Calculated properties

| Compound | Symmetry | System | expt. | Functional | Remark | Result |
|---|---|---|---|---|---|---|
| NaScC2O6 | I-42d, #122 | - | - | the learned potential PET-MAD, at its own relaxed structure and not DFT's | - | equilibrium volume predicted by a machine-learned interatomic potential 12.26 Å^3/atom; MLIP formation energy (MLIP-relaxed structures) -2.159 eV per atom; energy relative to competing phases from a machine-learning potential at its own optimized geometries 99 meV atom⁻¹ |
| Mg5Se3S2 | P63/mmc, #194 | - | - | r²SCAN+rVV10 | - | total magnetic moment per atom 0.00 μB/atom |
| SrScCoRuAg | P-1, #2 | - | - | r2SCAN meta-GGA | - | mean atomic volume 21.8 Å^3/atom |
| AuCu3-type LaSn3 | - | - | formation enthalpy = -253.6 kJ/mol, or -0.6571 eV/atom | the RPA on formation and cohesion (on r²SCAN's orbitals) | from white Sn | RPA energy of formation ΔEf -0.60 eV per atom |
| FeAg | P4/mmm, #123 | (110) surface plane | - | r2SCAN meta-GGA | - | work function Φ 4.27 eV |
| Y3InN4 | R-3m, #166 | - | - | r2SCAN meta-GGA | - | calculated smallest direct gap 1.83 eV |
| LiCuFeNbO5 | C2, #5 | - | - | r2SCAN meta-GGA | - | bulk modulus 116 GPa |
| FeNb11O12 | I4/mmm, #139 | double counting: fixed, bands: r2scan, kelvin: 600 | - | r²SCAN+DMFT at 600 K with a fixed double counting | - | DMFT magnetic-ion character of the band-edge states (lesser of the two edge values, 0 if there is no gap or a broad band defines it) 0.00 % |
| BeB12N2 | R-3m, #166 | - | - | r2SCAN meta-GGA | - | total magnetic moment per atom 0.00 μB/atom |
| W4Sb2Se8S3 | R3, #146 | - | - | HSE06 hybrid DFT | - | calculated band gap 1.74 eV |
| MoSe3 | P-1 | - | - | r²SCAN+rVV10 | - | mean atomic volume 21.1 Å^3/atom |
| NbMn3Ir5 | R3, #146 | - | - | r2SCAN meta-GGA | - | E_form -0.33 eV per atom |
| YSc4N5 | P4/nmm, #129 | - | - | r2SCAN meta-GGA | - | mean atomic volume 12.1 Å^3/atom |
| Li2Pd(OH)6 | P-3 | (10-10) surface | - | r²SCAN+rVV10 | - | surface energy σ 0.43 J m⁻² |
| Zr2SiN4 | I41/amd, #141 | - | - | r2SCAN meta-GGA | - | mean atomic volume 11.8 Å^3/atom |
| Bi2Ni2O5 | P2 | - | - | r²SCAN+U+rVV10 | - | maximum local magnetic moment 1.66 Bohr magnetons; μ_0M_s 0.00 T; E(lowest non-FM order) − E(FM) -87 meV per magnetic atom |